FeMo$_{2}$W$_{8}$ (C2/m) by r²SCAN -> nearest neighbours (W–Fe) 2.70 Å, nearest neighbours (W–W) 2.71 Å, nearest neighbours (Mo–Mo) 2.73 Å
Rb2Hg3Cl8 (C2/m) by r2SCAN+rVV10 -> nearest neighbours (Hg–Cl) 2.34 Å, nearest neighbours (Rb–Cl) 3.26 Å
ZnPbCs$_{2}$O$_{4}$ (I$\bar{4}$) by r²SCAN -> nearest neighbours (Zn–O) 1.96 Å, nearest neighbours (Pb–O) 2.08 Å, nearest neighbours (Cs–O) 3.03 Å
Cs3LiTi7O16 (P1) by r²SCAN -> nearest neighbours (Ti–O) 1.71 Å, nearest neighbours (Li–O) 2.05 Å, nearest neighbours (Cs–O) 2.87 Å
TaNiLi$_{4}$O$_{6}$ (C2) by r2SCAN+U -> nearest neighbours (Ni–O) 1.88 Å, nearest neighbours (Ta–O) 1.96 Å, nearest neighbours (Li–O) 2.02 Å
RuCd$_{2}$Ag$_{3}$O$_{6}$ (C2/m) by r²SCAN -> nearest neighbours (Ru–O) 1.96 Å, nearest neighbours (Ag–O) 2.07 Å, nearest neighbours (Cd–O) 2.30 Å
GaTa$_{2}$Hf (Cmcm) by r²SCAN -> nearest neighbours (Ta–Ga) 2.75 Å, nearest neighbours (Ta–Ta) 2.76 Å, nearest neighbours (Hf–Ga) 2.79 Å
CeCsS$_{3}$ (C2/m) by r2SCAN+rVV10 -> nearest neighbours (S–S) 2.05 Å, nearest neighbours (Ce–S) 2.70 Å, nearest neighbours (Cs–S) 3.37 Å
Zn$_{2}$Cu$_{7}$Sc$_{3}$ (R$\bar{3}$m) by r²SCAN -> nearest neighbours (Cu–Cu) 2.46 Å, nearest neighbours (Cu–Zn) 2.49 Å, nearest neighbours (Sc–Cu) 2.85 Å, nearest neighbours (Sc–Zn) 2.89 Å
Ti$_{4}$NpS$_{8}$ (R$\bar{3}$m) by r²SCAN -> nearest neighbours (Ti–S) 2.43 Å, nearest neighbours (Np–S) 2.73 Å
Pt$_{2}$Ni$_{3}$Fe$_{3}$ (Pmmm) by r²SCAN -> nearest neighbours (Fe–Ni) 2.58 Å, nearest neighbours (Ni–Pt) 2.58 Å
CuKSbI$_{6}$ (C2) by r2SCAN+U+rVV10 -> nearest neighbours (Cu–I) 2.58 Å, nearest neighbours (Sb–I) 2.85 Å, nearest neighbours (K–I) 3.70 Å